DFT results

a single Co adatom on Ir(111) / r²SCAN+rVV10 / shortest distance to an Ir atom at the transition state of the lowest-barrier hop 2.39 Å / adatom height at the transition state of the easiest hop, relative to the clean surface's outermost atom 1.93 Å / QTAIM (Bader) charge at the saddle point of the lowest-barrier hop 0.49 e / adatom local spin magnetic moment, magnitude, by Hirshfeld analysis at the saddle of the minimum-barrier hop 2.27 μB